Within r2SCAN meta-GGA, Zr3NbTi2Ge4 in #38 (ε_biax = -0.8% in the (100) plane) is found to have a distance from Nb to its farthest first-shell neighbor of 2.786 angstrom and a lattice strain perpendicular to the (100) planes of 0.735 %. Nb2BiS6 in #12 (ε_biax = -0.5% in the (001) plane) was studied in r2SCAN meta-GGA, where its distance from Nb to its farthest first-shell neighbor equals 2.533 angstrom and its lattice strain perpendicular to the (001) planes equals 0.464 %. monoclinic aluminum niobate (uniaxial strain ∥ [010]: -0.75%) was studied in HSE06 hybrid DFT, where its distance from Nb to its farthest first-shell neighbor equals 2.309 angstrom and its mean transverse normal strain equals 0.204 %. Hf2NbSnS8 in #10 (uniaxial strain ∥ [001]: -2%) was studied in r2SCAN+D3(BJ), where its distance from Nb to its farthest first-shell neighbor equals 2.495 angstrom and its mean transverse normal strain equals 0.458 %. VNbCN in #12 (9 GPa) was studied in r2SCAN meta-GGA, where its distance from Nb to its farthest first-shell neighbor equals 2.194 angstrom and its volumetric strain equals -2.832 %. Within r2SCAN meta-GGA, Nb3W3Mo2 in #35 (uniaxial strain ∥ [100]: +3%) is found to have a distance from Nb to its farthest first-shell neighbor of 3.307 angstrom and a mean transverse normal strain of -0.827 %. Nb3VSe10 in #6 (ε_biax = +2% in the (001) plane) was studied in r2SCAN+D3(BJ) (remark: doubtful), where its distance from Nb to its farthest first-shell neighbor equals 2.878 angstrom. TaNb2VO10 in #8 (6 GPa) was studied in r2SCAN meta-GGA, where its distance from Nb to its farthest first-shell neighbor equals 2.138 angstrom and its volumetric strain equals -6.427 %. N-niobium pentoxide in #12 (ε_biax = +1.5% in the (100) plane) was studied in HSE06 hybrid DFT (remark: doubtful: the result may have an error that comes from the set-up or the analysis), where its distance from Nb to its farthest first-shell neighbor equals 2.298 angstrom. Within r2SCAN meta-GGA, TaNb5P6 in #38 (ε_biax = -1% in the (100) plane) is found to have a distance from Nb to its farthest first-shell neighbor of 2.537 angstrom and a lattice strain perpendicular to the (100) planes of 0.717 %. Nb2MoIr3Co6 in #47 (ε_biax = +2.4% in the (001) plane) was studied in DFT (PBEsol), where its distance from Nb to its farthest first-shell neighbor equals 2.691 angstrom and its lattice strain perpendicular to the (001) planes equals -2.183 %. Nb4Al in #69 (uniaxial strain ∥ [001]: +1.5%) was studied in r2SCAN meta-GGA, where its distance from Nb to its farthest first-shell neighbor equals 3.386 angstrom and its mean transverse normal strain equals -0.416 %. NbRu4Al3 in Cmmm (-0.8% biaxial strain in the (100) plane) was studied in r2SCAN meta-GGA, where its distance from Nb to its farthest first-shell neighbor equals 3.035 angstrom and its lattice strain perpendicular to the (100) planes equals 0.573 %. NbWGe2Si2 in #12 (10 GPa) was studied in r2SCAN meta-GGA, where its distance from Nb to its farthest first-shell neighbor equals 2.685 angstrom and its volumetric strain equals -4.694 %. Within r2SCAN meta-GGA, NbV5 in #65 (ε_biax = -1.5% in the (001) plane) is found to have a distance from Nb to its farthest first-shell neighbor of 3.084 angstrom and a lattice strain perpendicular to the (001) planes of 1.624 %. Within HSE06 hybrid DFT, Y3NbO7 in #63 (ε_biax = +2.4% in the (001) plane) is found to have a distance from Nb to its farthest first-shell neighbor of 1.987 angstrom and a lattice strain perpendicular to the (001) planes of -1.361 %. Within r2SCAN meta-GGA, Nb3W6Ta2Mo in #71 is found to have a distance from Nb to its farthest first-shell neighbor of 3.239 angstrom. NbSn2S6 in #12 (uniaxial strain ∥ [001]: -1.5%) was studied in r2SCAN+D3(BJ), where its distance from Nb to its farthest first-shell neighbor equals 2.499 angstrom and its mean transverse normal strain equals 0.472 %. Within r2SCAN meta-GGA, NbMoTi2O8 in #21 (ε_biax = -4.5% in the (001) plane) is found to have a distance from Nb to its farthest first-shell neighbor of 2.003 angstrom and a lattice strain perpendicular to the (001) planes of 5.270 %. Ta3Nb2C5 in #71 was studied in r2SCAN meta-GGA, where its distance from Nb to its farthest first-shell neighbor equals 2.250 angstrom. Ca2LaNbO6 in #14 (uniaxial strain ∥ [001]: +0.5%) was studied in r2SCAN meta-GGA, where its distance from Nb to its farthest first-shell neighbor equals 2.024 angstrom and its mean transverse normal strain equals -0.163 %. Within HSE06 hybrid DFT, monoclinic Nb12WO33 (ε_biax = +0.5% in the (100) plane) is found to have a distance from Nb to its farthest first-shell neighbor of 2.282 angstrom and a lattice strain perpendicular to the (100) planes of -0.522 %. Nb3SnC in Cmcm (+3% biaxial strain in the (100) plane) was studied in r2SCAN meta-GGA, where its distance from Nb to its farthest first-shell neighbor equals 2.244 angstrom and its lattice strain perpendicular to the (100) planes equals -3.658 %. Within HSE06 hybrid DFT, CaNb2S6 in #12 (uniaxial strain ∥ [100]: -2%) is found to have a distance from Nb to its farthest first-shell neighbor of 2.785 angstrom and a mean transverse normal strain of 0.742 %.